Ca3S4Sb2Te2 (#166), (0001) biaxial strain, ε = +0.75% by rVV10 (remark: without LO-TO splitting) => top optical phonon 295 cm⁻¹
Na2CuAsSe4 (I-42m), on the lattice of Na2CuAsS4 by DFT (PBEsol) (remark: without LO-TO splitting) => top optical phonon 310 cm⁻¹
AuPdTi6 (#200) by DFT (PBEsol) (remark: without LO-TO splitting) => top optical phonon 296 cm⁻¹
AlB2N3 (#44), P = 2 GPa by DFT (PBEsol) (remark: without LO-TO splitting) => top optical phonon 951 cm⁻¹